{"formula": "bixbyite yttrium(III) oxide", "case": "oxygen–yttrium divacancy, charge -2, spin 1/2, on the Y site with 6 O at a mean 2.28 Å, about C1 symmetry, nucleus: O with 4 Y at 2.28 to 2.30 Å, 4.58 Å from the atom with the most spin", "xc": "hybrid DFT (HSE06)", "principal ¹⁷O hyperfine value (smallest in size) [MHz]": -9.17, "principal ¹⁷O hyperfine value (middle in size) [MHz]": -9.51, "principal ¹⁷O hyperfine value (largest in size) [MHz]": -14.8, "core-polarization part of the isotropic ¹⁷O hyperfine coupling [MHz]": 0.96}
{"formula": "bixbyite In2O3", "sg": "Ia-3", "case": "Hf on In's site next to Mg on In's site, charge +1, spin 1/2, on the In site with 6 O at a mean 2.18 Å and the In site with 6 O at a mean 2.19 Å, about C1 symmetry, nucleus: O with 1 Mg at 2.18 Å and 2 In at 2.19 to 2.29 Å, with the most spin", "xc": "hybrid DFT (HSE06)", "principal ¹⁷O hyperfine value (smallest in size) [MHz]": 72.3, "principal ¹⁷O hyperfine value (middle in size) [MHz]": 74.0, "principal ¹⁷O hyperfine value (largest in size) [MHz]": -276, "core-polarization part of the isotropic ¹⁷O hyperfine coupling [MHz]": 100}
{"formula": "theta-aluminium oxide", "case": "complex of substitutional Ga on the Al site and substitutional Si on the Al site, charge 0, spin 1/2, on the Al site with 4 O at a mean 1.77 Å and the Al site with 4 O at a mean 1.77 Å, about C1 symmetry, nucleus: O with 1 Si at 1.72 Å and 3 Al at 1.99 to 2.13 Å, 1.72 Å from the atom with the most spin", "xc": "hybrid DFT (HSE06)", "remark": "this charge is never the stable one", "principal ¹⁷O hyperfine value (smallest in size) [MHz]": -76.7, "principal ¹⁷O hyperfine value (middle in size) [MHz]": -77.2, "principal ¹⁷O hyperfine value (largest in size) [MHz]": -98.6, "core-polarization part of the isotropic ¹⁷O hyperfine coupling [MHz]": 4.21}
{"formula": "baddeleyite-type hafnium dioxide", "case": "complex of substitutional F on the O site and substitutional In on the Hf site, charge +1, spin 1/2, on the O site with 3 Hf at a mean 2.08 Å, about C1 symmetry, nucleus: O with 2 Hf at 2.14 to 2.26 Å and 1 In at 2.20 Å, with the most spin", "xc": "hybrid DFT (HSE06)", "principal ¹⁷O hyperfine value (smallest in size) [MHz]": 75.9, "principal ¹⁷O hyperfine value (middle in size) [MHz]": 77.1, "principal ¹⁷O hyperfine value (largest in size) [MHz]": -295, "core-polarization part of the isotropic ¹⁷O hyperfine coupling [MHz]": 105}
{"formula": "monoclinic ZrO2", "sg": "P21/c", "case": "Cl on O's site next to Y on Zr's site, charge +1, spin 1/2, on the O site with 3 Zr at a mean 2.09 Å, about C1 symmetry, nucleus: O with 3 Zr at 2.21 to 2.30 Å and 1 Cl at 2.37 Å, with the most spin", "xc": "hybrid DFT (HSE06)", "remark": "this charge is never the stable one", "principal ¹⁷O hyperfine value (smallest in size) [MHz]": 68.2, "principal ¹⁷O hyperfine value (middle in size) [MHz]": 68.9, "principal ¹⁷O hyperfine value (largest in size) [MHz]": -287, "core-polarization part of the isotropic ¹⁷O hyperfine coupling [MHz]": 102}
{"formula": "ZrSiO4", "sg": "I41/amd", "case": "F on O's site next to a vacancy of Si, charge 0, spin 1/2, about Cs symmetry, nucleus: O with 1 O at 1.31 Å and 2 Zr at 2.17 to 2.84 Å, with the most spin, mean of 2 alike", "xc": "hybrid DFT (HSE06)", "principal ¹⁷O hyperfine value (smallest in size) [MHz]": 40.4, "principal ¹⁷O hyperfine value (middle in size) [MHz]": 47.4, "principal ¹⁷O hyperfine value (largest in size) [MHz]": -217, "core-polarization part of the isotropic ¹⁷O hyperfine coupling [MHz]": 72.9}
{"formula": "rutile stannic oxide", "case": "substitutional Mn on the Sn site, charge 0, spin 3/2, about D2h symmetry, nucleus: O with 3 Sn at 2.05 to 2.07 Å, 3.8 Å from the atom with the most spin, mean of 4 alike", "xc": "hybrid DFT (HSE06)", "principal ¹⁷O hyperfine value (smallest in size) [MHz]": -0.86, "principal ¹⁷O hyperfine value (middle in size) [MHz]": -1.03, "principal ¹⁷O hyperfine value (largest in size) [MHz]": -1.83, "core-polarization part of the isotropic ¹⁷O hyperfine coupling [MHz]": 0.13}
{"formula": "hafnium zirconate", "sg": "#7", "case": "complex of substitutional N on the O site and substitutional N on the O site, polar orthorhombic phase, Hf and Zr in alternate (001) planes, charge +1, spin 1/2, on the O site with 1 Hf and 2 Zr at a mean 2.11 Å and the O site with 1 Hf and 2 Zr at a mean 2.11 Å, about C1 symmetry, nucleus: O with 2 Hf at 2.13 to 2.25 Å and 2 Zr at 2.13 to 2.26 Å, 3.13 Å from the atom with the most spin", "xc": "hybrid DFT (HSE06)", "principal ¹⁷O hyperfine value (smallest in size) [MHz]": -2.08, "principal ¹⁷O hyperfine value (middle in size) [MHz]": -2.78, "principal ¹⁷O hyperfine value (largest in size) [MHz]": -7.27, "core-polarization part of the isotropic ¹⁷O hyperfine coupling [MHz]": 0.78}
{"formula": "wurtzite zinc(II) oxide", "case": "complex of substitutional Cu on the Zn site and substitutional Mg on the Zn site, charge +1, spin 1, about C1 symmetry, nucleus: O with 1 Cu at 1.90 Å and 3 Zn at 2.04 to 2.05 Å, 1.9 Å from the atom with the most spin", "xc": "hybrid DFT (HSE06)", "principal ¹⁷O hyperfine value (smallest in size) [MHz]": 0.08, "principal ¹⁷O hyperfine value (middle in size) [MHz]": -4.84, "principal ¹⁷O hyperfine value (largest in size) [MHz]": -65.5, "core-polarization part of the isotropic ¹⁷O hyperfine coupling [MHz]": 19.7}
{"formula": "tetragonal strontium titanium oxide", "case": "substitutional Ir on the Ti site, charge +2, spin 3/2, about C1 symmetry, nucleus: O with 1 Ir at 1.89 Å, 1 Ti at 2.13 Å and 2 Sr at 2.72 to 2.76 Å, 1.89 Å from the atom with the most spin", "xc": "hybrid DFT (HSE06)", "remark": "some of the distortion may be the host's own", "principal ¹⁷O hyperfine value (smallest in size) [MHz]": 7.48, "principal ¹⁷O hyperfine value (middle in size) [MHz]": -11.8, "principal ¹⁷O hyperfine value (largest in size) [MHz]": -13.4, "core-polarization part of the isotropic ¹⁷O hyperfine coupling [MHz]": 10.4}
{"formula": "hafnon (hafnium orthosilicate)", "case": "substitutional Ge on the Hf site, charge +1, spin 1/2, about C1 symmetry, nucleus: O with 1 Si at 1.57 Å and 1 Hf at 2.08 Å, 2.56 Å from the atom with the most spin", "xc": "hybrid DFT (HSE06)", "principal ¹⁷O hyperfine value (smallest in size) [MHz]": 2.86, "principal ¹⁷O hyperfine value (middle in size) [MHz]": 2.99, "principal ¹⁷O hyperfine value (largest in size) [MHz]": -37.0, "core-polarization part of the isotropic ¹⁷O hyperfine coupling [MHz]": 11.1}
{"formula": "beta-gallia", "sg": "#12", "case": "substitutional Pb on the Ga site, charge 0, spin 1/2, on the Ga site with 6 O at a mean 2.00 Å, about Cs symmetry, nucleus: O with 2 Ga at 1.83 to 1.93 Å and 1 Pb at 2.20 Å, 2.2 Å from the atom with the most spin, mean of 2 alike", "xc": "hybrid DFT (HSE06)", "remark": "this charge is never the stable one", "principal ¹⁷O hyperfine value (smallest in size) [MHz]": -62.2, "principal ¹⁷O hyperfine value (middle in size) [MHz]": -62.4, "principal ¹⁷O hyperfine value (largest in size) [MHz]": -135, "core-polarization part of the isotropic ¹⁷O hyperfine coupling [MHz]": 19.5}
{"formula": "α-quartz GeO2", "sg": "P3121", "case": "Al on Ge's site next to Y on Ge's site, charge -1, spin 1/2, about C1 symmetry, nucleus: O with 1 Ge at 1.71 Å and 1 Al at 1.72 Å, 2.62 Å from the atom with the most spin", "xc": "hybrid DFT (HSE06)", "principal ¹⁷O hyperfine value (smallest in size) [MHz]": 1.45, "principal ¹⁷O hyperfine value (middle in size) [MHz]": 1.61, "principal ¹⁷O hyperfine value (largest in size) [MHz]": -30.6, "core-polarization part of the isotropic ¹⁷O hyperfine coupling [MHz]": 8.87}
{"formula": "low quartz (silicon dioxide)", "case": "complex of substitutional Hf on the Si site and interstitial O, charge +2, spin 1, about C1 symmetry, nucleus: O with 2 Si at 1.61 to 1.62 Å, 2.57 Å from the atom with the most spin", "xc": "hybrid DFT (HSE06)", "principal ¹⁷O hyperfine value (smallest in size) [MHz]": -0.58, "principal ¹⁷O hyperfine value (middle in size) [MHz]": -0.67, "principal ¹⁷O hyperfine value (largest in size) [MHz]": -5.34, "core-polarization part of the isotropic ¹⁷O hyperfine coupling [MHz]": 0.96}
{"formula": "hexagonal La2O3", "sg": "P-3m1", "case": "Al on La's site next to interstitial O, charge +1, spin 1/2, about C1 symmetry, nucleus: O with 1 Al at 1.83 Å and 3 La at 2.49 to 2.58 Å, 2.4 Å from the atom with the most spin", "xc": "hybrid DFT (HSE06)", "principal ¹⁷O hyperfine value (smallest in size) [MHz]": -4.87, "principal ¹⁷O hyperfine value (middle in size) [MHz]": -5.25, "principal ¹⁷O hyperfine value (largest in size) [MHz]": -60.1, "core-polarization part of the isotropic ¹⁷O hyperfine coupling [MHz]": 15.6}